First-principles data

CaInSn₂Te₄ (P2/m) by r2SCAN+rVV10 -> elastic constant (C44) 31.4 GPa, elastic constant (C55) 31.7 GPa, elastic constant (C66) 20.5 GPa, elastic constant (C15) -11.4 GPa, elastic constant (C25) 13.5 GPa, elastic constant (C35) 0.8 GPa
Ni₈Pt (I4/mmm) by r2SCAN meta-GGA -> log moment slope with log volume 0.54, hydrostatic bulk modulus 225 GPa
C6H8O5 (P2/c) by r2SCAN+rVV10 -> electron mass (along b) 1.2 m_e, electron mass (at 16° from the normal to the bc plane) 1.4 m_e, electron mass (at 16° from c) 2.1 m_e
LaAg₄Au (F4̄3m) by r2SCAN meta-GGA -> calculated band gap 0.00 eV
TaNi₆Al (P4/mmm) by r2SCAN meta-GGA -> states at the Fermi level per eV per atom of its element (Ta 5d) 0.088, states at the Fermi level per eV per atom of its element (Ni 3d) 0.099, states at the Fermi level per eV per atom of its element (Al 3p) 0.19
Sr2PdO4 (I4/mmm) by r2SCAN meta-GGA -> resistivity times mean free path along worst axis 678 ×10⁻¹⁶ Ω m²
Ba₈Mn₈O₂₁ (Pm) by HSE06 hybrid DFT -> sizes of the largest moments within atomic spheres (Mn) 3.19 μB, sizes of the largest moments within atomic spheres (O) 0.11 μB
Y₂CuTe₄ (Fd3̄m) by r2SCAN+rVV10 -> calculated band gap 0.00 eV
Cr2Rh5Ge (Pbam) by r2SCAN meta-GGA -> mean Bader basin volume (Cr) 9.7 Å³, mean Bader basin volume (Rh) 15.5 Å³, mean Bader basin volume (Ge) 12.5 Å³
BaAgAuSb₂ (P4/nmm) by r2SCAN+rVV10 -> volume 26.6 Å³/atom
ScIBr (P2₁/m) by r2SCAN+rVV10 -> hole mass (along b) 0.59 m_e, hole mass (at 17° from a) 17 m_e, hole mass (at 17° from the normal to the ab plane) 31 m_e
SrY₄Au₅ (P4/mmm) by r2SCAN meta-GGA -> states at the Fermi level per eV per atom of its element (Sr 4d) 0.56, states at the Fermi level per eV per atom of its element (Y 4d) 0.68, states at the Fermi level per eV per atom of its element (Au 5d) 0.073
AgSnF₆ (P1̄) by r2SCAN meta-GGA -> distance to the next valence band of its spin 0.27 eV
Ag₆OF₄ (Cc) by r2SCAN meta-GGA -> electron density of states mass 0.75 m_e, effective density of conduction states at 300 K 1.6e+19 per cm³, distance to the next conduction band 0.84 eV, hole mass 2.7 m_e, hole density of states mass 5.5 m_e, effective density of valence states at 300 K 3.3e+20 per cm³
Sr₃Y₂Ge₃O₁₂ (Ia3̄d) by r2SCAN meta-GGA -> electron effective mass 0.43 m_e
AgHgNiF₆ (C2/c) by HSE06 hybrid DFT -> calculated least direct gap 2.29 eV, calculated band gap with spin-orbit coupling 2.23 eV
YRhAl2 (Cmcm) by r2SCAN meta-GGA -> colour CIELAB (L*) 78, colour CIELAB (a*) 4, colour CIELAB (b*) 6, colour CIELAB (C*) 7
PtCu₆Zn (P4/mmm) by r2SCAN meta-GGA -> shear modulus 56.6 GPa, Young's modulus 153 GPa, Poisson ratio 0.35, density 10.9 g/cm³, hydrostatic bulk modulus 169 GPa, universal anisotropy index 1.7
KSbOSe (Cc) by r2SCAN+rVV10 -> field gradient Vzz (Se) 30.5 ×10²¹ V/m², field gradient's asymmetry (Se) 0.41
Pr2Co14Al3 (R-3m) by r2SCAN meta-GGA -> mean Bader basin volume (Pr) 18.4 Å³, mean Bader basin volume (Co) 14.5 Å³, mean Bader basin volume (Al) 5.9 Å³
Cs₂NaVSe₄ (P2₁/m) by r2SCAN+rVV10 -> distance to the next valence band 0.02 eV
Sr₂InSn₄ (P2₁/m) by r2SCAN meta-GGA -> elastic constant (C44) 6.0 GPa, elastic constant (C55) 20.3 GPa, elastic constant (C66) 9.4 GPa, elastic constant (C15) -1.5 GPa, elastic constant (C25) 4.9 GPa, elastic constant (C35) -1.9 GPa
Sr₄SnRuO₈ (P4/mmm) by HSE06 hybrid DFT -> calculated gap of one spin 1.21 eV
La2Ni4PdP3 (P-4m2) by r2SCAN meta-GGA -> resistivity times mean free path along worst axis 40.6 ×10⁻¹⁶ Ω m²